Simulation summary

crystal	symmetry	theory	average interband contribution to Im(ε) in the 800–2500 nm range
Mg2Zr2Rh3	R-3m	r²SCAN	33
In2Se	P63/mmc	r2SCAN+rVV10	10